DFT results

Crystal; Case; Method; Remark; Result
CH3CH(CH3)OH* → CH3C(CH3)OH* + H* on Mo(110) precovered with 2.7 CH2CHCH2/nm²; 1.12 nm² surface supercell; optB88-vdW//rev-vdW-DF2; the same calculation in rev-vdW-DF2 missed its lab check on clean surfaces' barriers; "intrinsic activation energy of the surface step, from the adsorbed reactant 1.23 eV; transition-state energy referenced to the vapor-phase reactant 0.41 eV; ΔETS relative to the clean surface (gas-phase reference for both) 0.54 eV"
dissociation of adsorbed Al(CH3)2ClI into adsorbed Al(CH3)ClI and CH3 on the (101) surface of θ-CuAl2, Al/Cu-terminated; -; RPBE//rev-vdW-DF2; an earlier saddle may be higher; intrinsic activation energy of the surface step, from the adsorbed reactant 0.69 eV
the reaction Al(CH2CHCH2)Cl2* → AlCl2* + CH2CHCH2* on Al-terminated NiAl(100); -; r2SCAN+rVV10//rev-vdW-DF2; the same calculation in rev-vdW-DF2 missed its lab check; "intrinsic activation energy of the surface step, from the adsorbed reactant 0.27 eV; transition-state energy referenced to the vapor-phase reactant -3.33 eV"
the reaction SiH3N(CH3)2* → N(CH3)2* + SiH3* on Ni/Si-terminated NiSi(111) precovered with 0.6 iPr-dad per nm²; 1.54 nm² cell, iPr-dad: 1,4-diisopropyl-1,4-diazabutadiene; optB88-vdW//rev-vdW-DF2; "the same calculation in rev-vdW-DF2 missed its lab check on clean surfaces' barriers; an adsorbed state may be short-lived; the top lies below the separated reactants or products"; intrinsic activation energy of the surface step, from the adsorbed reactant -0.01 eV
reaction Ni(CH3C(O)CHC(CH2)O)(acac)* → Ni(acac)* + CH3C(O)CHC(CH2)O* on Al-terminated Ni2Al3(10-11); acac: acetylacetonate; RPBE//rev-vdW-DF2; the barrier may be far too high, as the path may not begin at the reactant's lowest pose; intrinsic activation energy of the surface step, from the adsorbed reactant 0.76 eV
reaction Zr(C2H4)F3* → ZrF3* + C2H4* on Al-terminated D0₂₃-ZrAl3(110); -; RPBE//rev-vdW-DF2; the saddle has no imaginary mode on a rigid slab; intrinsic activation energy of the surface step, from the adsorbed reactant 1.05 eV
elementary step cyclo[CCHCHCHCH]* → cyclo[CCCHCHCH]* + H* on C54-type TiSi2(131) with mixed Si/Ti termination (lattice setting a < b < c); -; optB88-vdW//rev-vdW-DF2; the same calculation in rev-vdW-DF2 missed its lab check; intrinsic activation energy of the surface step, from the adsorbed reactant 1.03 eV
elementary step RuCl2(CO)3* → RuCl(CO)3* + Cl* on H-covered Ru(0001) with 9.8 preadsorbed H atoms per nm²; 1.02 nm² surface supercell; rev-vdW-DF2; this method missed its lab check on clean surfaces' barriers; "intrinsic activation energy of the surface step, from the adsorbed reactant 0.08 eV; transition-state energy referenced to the vapor-phase reactant -3.54 eV; ΔETS relative to the clean surface (gas-phase reference for both) 1.26 eV"
reaction Ir(cyclo[CH2CH2CHCHCH2CHCHCH])(Cp)* → Ir(Cp)* + cyclo[CH2CH2CHCHCH2CHCHCH]* on Ir(100); -; r2SCAN+rVV10//rev-vdW-DF2; "the same calculation in rev-vdW-DF2 missed its lab check; an adsorbate's ring lies on the surface, and has nearly left its metal; a much lower path may exist; an earlier saddle may be higher"; intrinsic activation energy of the surface step, from the adsorbed reactant 1.69 eV
surface Co(CO)4 splitting into Co(CO)3 and CO, all adsorbed, on Al/Co-terminated CoAl(110) precovered with 4.4 H per nm²; 0.91 nm² surface supercell; optB88-vdW//rev-vdW-DF2; "the same calculation in rev-vdW-DF2 missed its lab check on clean surfaces' barriers; it may split as it lands"; intrinsic activation energy of the surface step, from the adsorbed reactant 0.05 eV
dissociation of adsorbed SiH2Cl2 into adsorbed SiH2Cl and adsorbed Cl on the Si-terminated (111) surface of NiSi2 precovered with 8.7 Cl per nm²; 1.15 nm² surface supercell; r2SCAN+rVV10//rev-vdW-DF2; "the same calculation in rev-vdW-DF2 missed its lab check on clean surfaces' barriers; the surface itself rearranges; the barrier may be too high, as the path starts above the reactants' lowest state; the layer rearranges into a higher form than its reference, and a lower one may exist"; intrinsic activation energy of the surface step, from the adsorbed reactant 3.36 eV
SiF2* → SiF* + F* elementary reaction on Si-terminated ZrSi2 ((021) facet, axes c < a < b); -; r2SCAN+rVV10//rev-vdW-DF2; "the same calculation in rev-vdW-DF2 missed its lab check; the barrier may be too low, as DFT didn't follow the whole path"; "intrinsic activation energy of the surface step, from the adsorbed reactant 0.79 eV; transition-state energy referenced to the vapor-phase reactant -1.78 eV"